| Crystal | Symmetry | Case | Theory | Remark | Result | measured |
|---|---|---|---|---|---|---|
| cubic Sn6SiO8 | F-43m, cubic | - | DFT (PBEsol) | - | isotropic shear modulus μ (Hill approximation) 21.33 GPa; Hill Young's modulus E_H 54.89 GPa; elastic constant C11 61.71 GPa; elastic constant C12 33.42 GPa | - |
| orthorhombic SnGe3 | Imm2, orthorhombic | (010) slab, H-terminated 20.5 Å slab | DFT (r2SCAN) | - | film thickness t between the outermost non-hydrogen atom centers 18.03 Å; d_min (non-H atoms only) 2.460 Å | - |
| trigonal Li2BaCaP2 | P-3m1, trigonal | Rb-for-Ba substitution (Rb_Ba), 1 out of 4 | DFT (r2SCAN) | doubtful | cell parameter along the c axis 7.885 Å | - |
| tetragonal NiAlNO | P4/nmm, tetragonal | (101) slab, 9.4 Å thick film | DFT (r2SCAN) | - | mean NN distance 1.860 Å; separation of the film's two opposite outermost atomic planes 7.445 Å; closest atom–atom distance 1.834 Å | - |
| cubic thallium chloride | Fm-3m, cubic | - | SCAN | doubtful: it includes the strain energy of another functional's geometry | formation energy per atom -1.11 eV atom⁻¹ | TlCl (CsCl type, Pm-3m): formation enthalpy -204 kJ/mol |
| monoclinic PbSn3S4 | Pm, monoclinic | Br-for-S substitution (Br_S) (site 3 of 4), 1 out of 16 | hybrid DFT (HSE06) | doubtful: it includes the strain energy of another functional's geometry | ΔE_sub 0.59 eV | - |
| tetragonal BaMg2Bi2 | I4/mmm, tetragonal | (101) slab, 13.2 Å thick film | AM05 | - | ionization energy 4.02 eV | - |
| monoclinic InGaSTe | Pm, monoclinic | Cl-for-Te substitution (Cl_Te) (4-fold site), 1 out of 8 | hybrid DFT (HSE06) | doubtful: it includes the strain energy of another functional's geometry | ΔE_sub 0.43 eV | - |